DFT results

β-GaSe (P63/mmc), Rh substituting for Se, 1 in 16 by rVV10 (remark: doubtful) -> energy of substitution 2.4 eV